Simulation summary

Task: estimate the r²SCAN result for Ca2MgAg in Amm2, orthorhombic.
Answer: interband part of Im ε(ω) at a photon energy of 0.5 eV 82, interband part of Im ε(ω) at a photon energy of 0.75 eV 41, interband part of Im ε(ω) at a photon energy of 1 eV 25, interband part of Im ε(ω) at a photon energy of 1.25 eV 14, interband part of Im ε(ω) at a photon energy of 1.5 eV 9.3 and interband part of Im ε(ω) at a photon energy of 2 eV 4.7

Q: What does r²SCAN give for Mg2RhPt in P4/mmm?
A: The interband part of Im ε(ω) at a photon energy of 0.5 eV is 45, the interband part of Im ε(ω) at a photon energy of 0.75 eV is 43, the interband part of Im ε(ω) at a photon energy of 1 eV is 44, the interband part of Im ε(ω) at a photon energy of 1.25 eV is 29, the interband part of Im ε(ω) at a photon energy of 1.5 eV is 23 and the interband part of Im ε(ω) at a photon energy of 2 eV is 17.

Q: What does r²SCAN give for BaGeSi in Pmmm, orthorhombic?
A: The interband part of Im ε(ω) at a photon energy of 3 eV is 14 and the interband part of Im ε(ω) at a photon energy of 5 eV is 8.5.

Task: estimate the r²SCAN result for NbNiPd in Pmmn, orthorhombic.
Answer: interband part of Im ε(ω) at a photon energy of 0.5 eV 42, interband part of Im ε(ω) at a photon energy of 0.75 eV 36, interband part of Im ε(ω) at a photon energy of 1 eV 32, interband part of Im ε(ω) at a photon energy of 1.25 eV 23, interband part of Im ε(ω) at a photon energy of 1.5 eV 22 and interband part of Im ε(ω) at a photon energy of 2 eV 28

Task: estimate the r²SCAN result for La2Pd2Ge in Immm, orthorhombic.
Answer: interband part of Im ε(ω) at a photon energy of 0.5 eV 49, interband part of Im ε(ω) at a photon energy of 0.75 eV 30, interband part of Im ε(ω) at a photon energy of 1 eV 25, interband part of Im ε(ω) at a photon energy of 1.25 eV 24, interband part of Im ε(ω) at a photon energy of 1.5 eV 25 and interband part of Im ε(ω) at a photon energy of 2 eV 19

Task: estimate the r²SCAN result for YMg9Zn2 in I4_1/amd, tetragonal.
Answer: interband part of Im ε(ω) at a photon energy of 3 eV 8.7 and interband part of Im ε(ω) at a photon energy of 5 eV 1.6

Task: estimate the r²SCAN result for LaCo3Cu2 in P6/mmm.
Answer: interband part of Im ε(ω) at a photon energy of 3 eV 14 and interband part of Im ε(ω) at a photon energy of 5 eV 7.2

Task: estimate the r²SCAN result for BaAl2Ge2 in I4/mmm, tetragonal.
Answer: interband part of Im ε(ω) at a photon energy of 3 eV 18 and interband part of Im ε(ω) at a photon energy of 5 eV 6.0

Q: What does r²SCAN give for NbVPd in P-1, triclinic?
A: The interband part of Im ε(ω) at a photon energy of 0.5 eV is 98, the interband part of Im ε(ω) at a photon energy of 0.75 eV is 66, the interband part of Im ε(ω) at a photon energy of 1 eV is 55, the interband part of Im ε(ω) at a photon energy of 1.25 eV is 45, the interband part of Im ε(ω) at a photon energy of 1.5 eV is 36 and the interband part of Im ε(ω) at a photon energy of 2 eV is 31.

Q: What does r²SCAN give for La2Ag4In5 in Immm, orthorhombic?
A: The interband part of Im ε(ω) at a photon energy of 3 eV is 13 and the interband part of Im ε(ω) at a photon energy of 5 eV is 5.6.

Q: What does r²SCAN give for HfTi4Os in C2/m, monoclinic?
A: The interband part of Im ε(ω) at a photon energy of 3 eV is 20 and the interband part of Im ε(ω) at a photon energy of 5 eV is 12.

Task: estimate the r²SCAN result for TiNb3Al2C2 in P3m1, trigonal.
Answer: interband part of Im ε(ω) at a photon energy of 0.5 eV 48, interband part of Im ε(ω) at a photon energy of 0.75 eV 29, interband part of Im ε(ω) at a photon energy of 1 eV 26, interband part of Im ε(ω) at a photon energy of 1.25 eV 25, interband part of Im ε(ω) at a photon energy of 1.5 eV 22 and interband part of Im ε(ω) at a photon energy of 2 eV 15

Task: estimate the r²SCAN result for Hf3Ti4TaN8 in R-3m, rhombohedral.
Answer: interband part of Im ε(ω) at a photon energy of 0.5 eV 66, interband part of Im ε(ω) at a photon energy of 0.75 eV 16, interband part of Im ε(ω) at a photon energy of 1 eV 7.1, interband part of Im ε(ω) at a photon energy of 1.25 eV 5.1, interband part of Im ε(ω) at a photon energy of 1.5 eV 4.3 and interband part of Im ε(ω) at a photon energy of 2 eV 2.9

Task: estimate the r²SCAN result for PdCu4Au in F-43m, cubic.
Answer: interband part of Im ε(ω) at a photon energy of 0.5 eV 35, interband part of Im ε(ω) at a photon energy of 0.75 eV 25, interband part of Im ε(ω) at a photon energy of 1 eV 14, interband part of Im ε(ω) at a photon energy of 1.25 eV 7.8, interband part of Im ε(ω) at a photon energy of 1.5 eV 21 and interband part of Im ε(ω) at a photon energy of 2 eV 24

Q: What does r²SCAN give for La3Rh4Bi2Sb2 in P-3m1, trigonal?
A: The interband part of Im ε(ω) at a photon energy of 3 eV is 12 and the interband part of Im ε(ω) at a photon energy of 5 eV is 8.2.

Task: estimate the r²SCAN result for Zr3N in R-3c.
Answer: interband part of Im ε(ω) at a photon energy of 3 eV 12 and interband part of Im ε(ω) at a photon energy of 5 eV 7.2

Task: estimate the r²SCAN result for Ti4Mn3Co in Pmmm, orthorhombic.
Answer: interband part of Im ε(ω) at a photon energy of 0.5 eV 65, interband part of Im ε(ω) at a photon energy of 0.75 eV 39, interband part of Im ε(ω) at a photon energy of 1 eV 27, interband part of Im ε(ω) at a photon energy of 1.25 eV 21, interband part of Im ε(ω) at a photon energy of 1.5 eV 20 and interband part of Im ε(ω) at a photon energy of 2 eV 18

Task: estimate the r²SCAN result for hcp gadolinium.
Answer: interband part of Im ε(ω) at a photon energy of 3 eV 12 and interband part of Im ε(ω) at a photon energy of 5 eV 4.5

Q: What does r²SCAN give for Pd3Sn2Se2 in R-3m, rhombohedral?
A: The interband part of Im ε(ω) at a photon energy of 3 eV is 15 and the interband part of Im ε(ω) at a photon energy of 5 eV is 6.9.

Q: What does r²SCAN give for Sc6ZrSn in P4/mmm, tetragonal?
A: The interband part of Im ε(ω) at a photon energy of 3 eV is 11 and the interband part of Im ε(ω) at a photon energy of 5 eV is 6.2.

Task: estimate the r²SCAN result for V2MnRu in Fm-3m, cubic.
Answer: interband part of Im ε(ω) at a photon energy of 3 eV 19 and interband part of Im ε(ω) at a photon energy of 5 eV 10

Q: What does r²SCAN give for CoSn2 in Fm-3m?
A: The interband part of Im ε(ω) at a photon energy of 3 eV is 12 and the interband part of Im ε(ω) at a photon energy of 5 eV is 8.3.

Task: estimate the r²SCAN result for TiNiIrPt in Pmmm, orthorhombic.
Answer: interband part of Im ε(ω) at a photon energy of 0.5 eV 21, interband part of Im ε(ω) at a photon energy of 0.75 eV 26, interband part of Im ε(ω) at a photon energy of 1 eV 29, interband part of Im ε(ω) at a photon energy of 1.25 eV 35, interband part of Im ε(ω) at a photon energy of 1.5 eV 39 and interband part of Im ε(ω) at a photon energy of 2 eV 51

Task: estimate the r²SCAN result for Zr3Pt2AuZn3 in P-62m, hexagonal.
Answer: interband part of Im ε(ω) at a photon energy of 3 eV 12 and interband part of Im ε(ω) at a photon energy of 5 eV 9.2